Calculated properties

WAlBi in I4mm, #107, neutral Al vacancy (VAl), 27-atom cell, from the pure elements by AM05 (remark: doubtful: it includes the strain energy of another functional's geometry) -> E<sub>form</sub> 1.3 eV
TiSi<sub>4</sub>C<sub>5</sub> in R3m, #160, neutral C vacancy (VC) (site 5 of 5), 40-atom cell, from the pure elements by DFT (PBEsol) -> E<sub>form</sub> 3.3 eV